{"formula": "rock-salt ZnO", "case": "neutral vacancy on the oxygen sublattice, 32-atom simulation cell", "xc": "HSE06@PBE", "calculated width of the largest electronic gap close to EF [eV]": 1.958, "calculated energy gap between occupied and unoccupied states [eV]": 1.958, "measured": "undoped ZnO (hexagonal): band gap 3.3 eV (4 K, direct)"}
{"formula": "B2 ScAg(110) surface", "case": "9.6-Å-thick slab", "xc": "PW91", "remark": "doubtful: it includes the strain energy of another functional's geometry", "surface energy σ [J m⁻²]": 1.12}
{"formula": "Zn3SiGe2S9", "case": "2D slab", "xc": "DFT-PBEsol", "ΔHf [eV per atom]": -0.43}
{"formula": "Li4SiCPN3", "sg": "Amm2", "xc": "vdW-DF-cx", "ΔHf [eV per atom]": -0.37}